DFT results

LDA on r2SCAN+rVV10 geometries run on free-standing (111) slab of monoclinic (P21/c) ZrO₂ with 6 cation layers, gadolinium doping in the outermost cation plane, 2 Gd in place of Zr plus 1 O vacancy per 49 Å², bare surfaces (remark: not checked against measurements) finished: solution energy (taking up bixbyite Gd2O3 and giving off monoclinic ZrO2) = -0.286 eV per Gd, change on doping in the vacuum-level step (face near the dopants minus far face) = -0.28 eV
r2SCAN on r2SCAN+rVV10 geometries run on free-standing (1̄11) slab of monoclinic (P21/c) Hf₀.₅Zr₀.₅O₂ with 6 cation layers, Hf and Zr in alternate planes, with 2 H2O taken up on each face, doped with 2 Gd for Hf and 1 O vacancy per 44 Å² cell, dopants in the outermost cation layer at the face with the higher vacuum level before doping (remark: not checked against measurements) finished: solution energy (taking up bixbyite Gd2O3 and giving off monoclinic HfO2) = -0.181 eV per Gd